Formula; Case; Theory; Remark; Result
single H atom on freestanding graphene with a pore formed by removing one C₆ ring and replacing the 6 edge atoms with N; where it lands; RPBE-D3(0) on r²SCAN+rVV10 geometries; the spin state depends on the k-mesh; net spin moment 0.00 μB
complex of one oxygen vacancy and 2 hydrogen atoms near the a-HfO2/a-InGaZnO4 interface; 2.4 Å into the amorphous InGaZnO4 from interface 1; HSE06; one site in one model; "net spin moment (charge state +1) 1 μB; largest Hirshfeld spin of one atom, on In (charge state +1) 0.40 μB"